Simulation summary

Ge incorporated on the P sublattice (site 1 of 3) in AlB$_4$P$_3$As$_2$ in R3m, no. 160 (1 in 12) was studied in SevenNet-l3i5 (machine-learned potential), where its ΔE$_{sub}$ equals 0.97 eV. A (001) slab of La$_3$Pt$_2$Cu$_4$ intermetallic in C2/m, no. 12 (8.0 Å film) was studied in DFT-HSE06, where its computed E$_g$ equals 0.00 eV.